## Ag3 Au8, film with its surfaces parallel to the (100) planes, about 13 Å thick ({510} on the underlying cubic axes), with Hg for the outermost Au
r2SCAN results
work function: 4.6 eV

## In1 Rh2 U2 [#127], (1 0 0) slab, 11.3 Å film
PBEsol results
work function: 3.3 eV

## Pt4 V1 [#87], (1 1 0) slab, 4.3 Å film
HSE06 results
work function: 5.5 eV

## C1 Mo3 N1 Ta1 [#44], (1 0 0) slab, 4.3 Å film
r2SCAN results
work function: 4.0 eV

## stannite CuZn2InS4, (1 0 0) slab, 5.4 Å film
r²SCAN+D3(BJ)-ATM+SOC results
work function: 5.9 eV

## In1 Pt1 Rh2 [#139], (1 0 0) slab, 8.0 Å film
PBEsol results
work function: 5.0 eV

## Ni1 Pt1 Zn3 [#15], (0 1 0) slab, 13.6 Å film
r2SCAN results
work function: 3.8 eV

## Hf1 S1 Se3 Zr1, neutral missing selenium atom (site 1 of 3) in a sheet, 48-atom cell
PBEsol results
work function: 5.0 eV

## Hf1 N1 Zr2 [#71], (1 0 0) slab, 9.9 Å film
r2SCAN results
work function: 2.8 eV

## L12 VRh3, (3 1 1) slab, 4.5 Å film
HSE12s results
work function: 4.8 eV

## Co1 H1 O2 [#166], (10-10) slab, 8.2 Å film
HISS results
remark: doubtful
work function: 6.8 eV

## Al1 Ta6 W5 [#71], (0 0 1) slab, 6.8 Å film
r²SCAN+rVV10 results
work function: 5.1 eV

## Au3 Bi3 Sn1, film with its surfaces parallel to the (10-11) planes, about 14 Å thick (on the ordered crystal's own axes)
HSE06 results
work function: 4.1 eV

## Ag2 Ga1 Y8, film with its surfaces parallel to the (100) planes, about 8 Å thick (on the ordered crystal's own axes)
LDA results
work function: 3.5 eV

## Ir1 O3 [#167], (11-20) slab, 12.0 Å film
r²SCAN+D3(BJ)-ATM results
work function: 6.8 eV

## Ir1 Sb2 Sc6 [#189], (10-10) slab, 6.6 Å film
PBEsol results
work function: 3.3 eV

## Co5 Ir1 [#189], (10-10) slab, 3.8 Å film
PBEsol results
work function: 4.5 eV

## As2 W1 [#36], (0 1 0) slab, 17.6 Å film
r2SCAN results
work function: 4.9 eV

## D019 Ni3In, (10-10) slab, 13.7 Å film
HSE06 results
remark: doubtful
work function: 4.3 eV

## Fe1 Pd1 Rh1 [#129], (1 1 0) slab, 7.6 Å film
HSE06 results
remark: doubtful
work function: 4.6 eV

## La1 S2 Y1 [#166], (11-20) slab, 3.9 Å film
r²SCAN+SOC results
work function: 2.4 eV

## Sn4 Sr1 [#63], (1 1 0) slab, 13.7 Å film
r2SCAN results
work function: 3.4 eV

## V3Mn2Co [P4/mmm], (110) surface, 4.0 Å film
r2SCAN results
remark: doubtful
work function: 4.5 eV

## Ni3Ag3Sn2 [R-3m], (11-20) surface, 10.9 Å film
r2SCAN results
work function: 4.6 eV

## Ti3TaSn2 [P-3m1], (10-10) surface, 4.0 Å film
EV93 results
work function: 3.9 eV

## Co5 Ga6 Ni1, film with its surfaces parallel to the (010) planes, about 12 Å thick ({110} on the underlying cubic axes), with Ru for the outermost Co
PBEsol results
work function: 4.9 eV

## Mo1 Nb5 Ti2 [#139], (1 0 0) slab, 9.1 Å film
PBEsol results
work function: 4.6 eV

## MnPt2Zn8 [Immm], (001) surface, 10.5 Å film
r2SCAN results
remark: not the ground state
work function: 4.4 eV

## As1 In1 S3, neutral arsenic-on-sulfur antisite (next to 2 As and 1 In) in a sheet, 20-atom cell
PBEsol+D3(BJ) results
remark: doubtful
work function: 5.7 eV

## Ag1 Ir2 Mg3 [#123], (1 1 0) slab, 4.5 Å film
r²SCAN+rVV10 results
work function: 3.5 eV

## Ca1 Ga2 Ge2 Sr2 [#71], (0 1 0) slab, 4.6 Å film
HSE06 results
work function: 2.7 eV

## Al3 Ir2 Pd1 Zr3 [#189], (10-10) slab, 18.5 Å film
PBEsol results
work function: 4.0 eV